compound; space group; case; functional; result
AlGa7Te4Se4; -; isolated sheet; DFT-PBEsol; "mean nearest-neighbour distance 2.495 angstrom; distance between the outermost atomic planes 4.887 angstrom; unit-cell parameter a 7.803 angstrom; average distance between Ga and its 4 nearest neighbours 2.542 angstrom; average distance between Al and its 4 nearest neighbours 2.475 angstrom"
Hf3CoPd2Ge3; Amm2; (010) surface, 11.8 Å film; DFT-PBE; "mean nearest-neighbour distance 2.595 angstrom; geometric slab thickness excluding atomic radii 10.25 angstrom; closest atom–atom distance 2.473 angstrom"
rhombohedral Sb2SSeTe; R3m; isolated sheet, 2-layer; r2SCAN+D3(BJ); "mean nearest-neighbour distance 2.854 angstrom; distance between the outermost atomic planes 16.60 angstrom; average spacing between adjacent layers 9.772 angstrom"
CoAl; P-6m2; (11-20) surface, 5.4 Å film; DFT-PBEsol; "mean nearest-neighbour distance 2.356 angstrom; geometric slab thickness excluding atomic radii 4.296 angstrom; closest atom–atom distance 2.337 angstrom"
(11-20)-oriented trigonal CdHg2STe2 surface; P3m1; 6.8 Å thick; DFT-PBE; "mean nearest-neighbour distance 2.682 angstrom; geometric slab thickness excluding atomic radii 5.153 angstrom; closest atom–atom distance 2.513 angstrom"
(0 0 1)-oriented B19 MoIr surface; Pmma; 14.4 Å thick; DFT-r2SCAN; "mean nearest-neighbour distance 2.702 angstrom; geometric slab thickness excluding atomic radii 12.60 angstrom; closest atom–atom distance 2.681 angstrom"
(0 1 0)-oriented monoclinic In3Al2PAs4 surface; Cm; 8.4 Å thick; DFT-PBE; "mean nearest-neighbour distance 2.488 angstrom; geometric slab thickness excluding atomic radii 7.029 angstrom; closest atom–atom distance 2.343 angstrom"
InGaAlAs3; P3m1; (11-20) surface, 8.2 Å film; DFT-PBEsol; "mean nearest-neighbour distance 2.475 angstrom; geometric slab thickness excluding atomic radii 7.080 angstrom; closest atom–atom distance 2.437 angstrom"
(0 0 1)-oriented baddeleyite titanium(IV) oxide surface; -; 7.5 Å thick; DFT-r2SCAN; "mean nearest-neighbour distance 1.833 angstrom; geometric slab thickness excluding atomic radii 6.822 angstrom; closest atom–atom distance 1.788 angstrom"
(1 0 0)-oriented tetragonal Li2PbGeS4 surface; I-42m; 13.0 Å thick; DFT-r2SCAN; "mean nearest-neighbour distance 2.368 angstrom; geometric slab thickness excluding atomic radii 12.52 angstrom; closest atom–atom distance 2.188 angstrom"
trigonal Nb3Cl8 (triniobium octachloride); P-3m1; isolated sheet, 2-layer; PBE+D3(BJ); "mean nearest-neighbour distance 2.473 angstrom; distance between the outermost atomic planes 9.908 angstrom; average spacing between adjacent layers 6.176 angstrom"
InGa3As3Sb; Cm; (010) surface, 10.4 Å film; DFT-PBEsol; "mean nearest-neighbour distance 2.491 angstrom; geometric slab thickness excluding atomic radii 9.186 angstrom; closest atom–atom distance 2.411 angstrom"